Formula & Case & Functional & Remark & Quadrupole coupling C_Q of ¹¹⁵In [MHz] \\
\hline
InGaZnO4 (amorphous, low density, 5.24 g/cm³) & In atom (bonded to 5 O at 2.02 to 2.37 Å), defect-free, melt-quenched sample 5 & LAK on r2SCAN geometries & such values missed their lab check, which had only other elements; a learned potential made the glass & -271 \\